Computed values

[DFT-HSE06] Sb₂O₂(SO₄) in C2/c, No. 15: computed minimum direct energy gap = 5.13 eV
[DFT-HSE06] Na₃AgSe₂ in P-4m2, No. 115: computed electronic band gap = 1.94 eV